Computed values

* AlN, C_N–Hf_Al complex, charge +1, spin 1/2, about C3v symmetry, nucleus: Al with 3 N at 1.87 to 1.89 Å and 1 C at 1.97 Å, 1.97 Å from the atom with the most spin, mean of 3 alike: PBEsol on HSE06 geometries quadrupole coupling eQVzz/h of ²⁷Al 2.89 MHz, net spin on the atom (in its Voronoi cell) 0.007 electrons
* α-Al2O3, C_O–Y_Al complex, charge +1, spin 1/2, about C1 symmetry, nucleus: Al with 5 O at 1.84 to 1.99 Å and 1 C at 1.98 Å, 1.98 Å from the atom with the most spin: DD-PBE0 on HSE06 geometries (remark: a lower, rearranged state exists) quadrupole coupling eQVzz/h of ²⁷Al -10.6 MHz, net spin on the atom (in its Voronoi cell) 0.000 electrons